DFT results

Within r2SCAN and r2SCAN+rVV10, In2Ba4Se2S5 (#127) is found to have a highest polar longitudinal frequency of 367 cm-1.

Fe5CuO8 (#216) was studied in PBEsol+U, where its elastic constant (C11) equals 238 GPa, its elastic constant (C12) equals 138 GPa and its elastic constant (C44) equals 71.3 GPa.

Within r2SCAN, Co2MoB4 (#71) is found to have a phonon-limited resistivity at 300 K of 11.0 μΩ cm.

WCu3O6 (#205) (at T = 300 K) was studied in r2SCAN, where its lattice thermal conductivity equals 1.4 W/(m K), its isotopically pure lattice thermal conductivity equals 1.4 W/(m K), its lattice thermal conductivity in 100 nm grains equals 1.0 W/(m K), its lattice thermal diffusivity equals 0.51 mm²/s, its isochoric heat capacity equals 2.74 MJ/(m³ K) and its heat capacity weighted anharmonic linewidth percent of frequency equals 7.2.

Within r2SCAN, MgGeP2 (P-4m2) (at 300 K) is found to have a frequency below which heat is carried in 100 nm grains (50%) of 98 cm-1 and a frequency below which heat is carried in 100 nm grains (90%) of 182 cm-1.

Electrons in InBr3 (C2/m) was studied in r2SCAN+SOC, where its Seebeck coefficient at 900 K (doping 1e+18 per cm³) equals -695 μV/K, its Seebeck coefficient at 900 K (doping 1e+19 per cm³) equals -497 μV/K, its Seebeck coefficient at 900 K (doping 1e+20 per cm³) equals -304 μV/K and its Seebeck coefficient at 900 K (doping 1e+21 per cm³) equals -128 μV/K.

LaB3F12 (#176) was studied in r2SCAN, where its highest polar longitudinal frequency equals 1312 cm-1.

Holes in Sn2B2O5 (P1) was studied in HSE06+SOC, where its highest power factor over relaxation time (300 K) equals 8.9 ×10¹⁰ W/(m K² s), its highest power factor over relaxation time (600 K) equals 7.6 ×10¹⁰ W/(m K² s) and its highest power factor over relaxation time (900 K) equals 6.5 ×10¹⁰ W/(m K² s).